First-principles data

rev-vdW-DF2//r²SCAN+rVV10 predicts that diethyl disulfide adsorbed on OH-terminated amorphous Al2O3 (7.2 OH nm⁻²) (simulation cell cross-section 1.11 nm²) (remark: not checked against measurements; one patch of a glass that a learned potential made; the slab has a lower form) has a molecular adsorption energy (negative if bound) of -1.02 eV. PBE0-D3(BJ) predicts that gaseous Ag(hfac)(N2) (hfac: hexafluoroacetylacetonato) has a Ag-O distance (centre to ligand) of 2.199 Å, a Ag-N distance (centre to ligand) of 2.127 Å, an intrinsic atomic orbital charge on the central Ag of 0.75 e and a Bader charge on the central Ag of 0.75 e. LAK on r²SCAN geometries predicts that an O atom (bonded to 1 Ga and 3 Zn at 1.87 to 2.19 Å) in am-InGaZnO4 (quenched, defect-free, sample ID 8) (remark: such values missed their lab check; a learned potential made the glass) has a quadrupole coupling C_Q of ¹⁷O of 3.34 MHz. r²SCAN predicts that C on the O site adjacent to Si on the Hf site (C_O–Si_Hf) in m-HfO2 (charge +2, at a 3-fold site of O, C1 symmetry, atom: the defect's Si, with 4 O and 1 C as neighbours) has a single-atom (Einstein) wavenumber (stiffest axis, with all other atoms held) of 610 cm-1, a single-atom (Einstein) wavenumber (middle axis, with all other atoms held) of 531 cm-1 and a single-atom (Einstein) wavenumber (softest axis, with all other atoms held) of 426 cm-1. HSE06 on r²SCAN geometries gives an O atom (bonded to 2 In, 1 Ga and 1 Zn; 3.50 Å from the defect) at an O vacancy (charge +2; the missing O was bonded to 2 In, 1 Ga and 1 Zn; nearest metals Ga at 2.1 Å, In at 2.3 Å, Zn at 2.5 Å, In at 2.7 Å and Ga at 3.6 Å) in amorphous In-Ga-Zn oxide (In:Ga:Zn = 1:3:2) (remark: such values missed their lab check; a learned potential made the glass; includes a lasting rearrangement of the glass) a quadrupole coupling C_Q of ¹⁷O of -1.57 MHz. B2GP-PLYP-D3(BJ)//ωB97X-D3(BJ) predicts that gaseous Hf(NH2)2(NMe2)2 (name: diamidobis(dimethylamido)hafnium) (remark: not checked against measurements) has a vertical ionization energy of 7.82 eV and an adiabatic ionization energy of 7.05 eV. r²SCAN+rVV10 predicts that H2 adsorbed on a full inhibitor layer of trichloro(propyl)silane (bound by Si(nPr)Cl3 + H* → SiC3H7Cl2* + HCl; 2.6 per nm²) on amorphous Si3N4 with 4.3 NH2 and 4.3 NH per 100 Å² of surface (simulation cell cross-section 1.16 nm²) (remark: one patch of a glass that a learned potential made; the slab has a lower form) has a shortest distance from the molecule's H to the surface's Cl of 2.96 Å and a net Bader charge of the adsorbed molecule of 0.00 e. r²SCAN gives a substitutional N atom adjacent to a substitutional N atom (N_C–N_C) in C (space group Fd-3m) (lowest-energy structure taken separately for each charge) a transition level above valence band (+1/0) of 0.87 eV, a pressure coefficient of the transition level's height above the valence band (+1/0) of 2 meV/GPa and a pressure coefficient of the transition level's depth below the conduction band (+1/0) of 3 meV/GPa.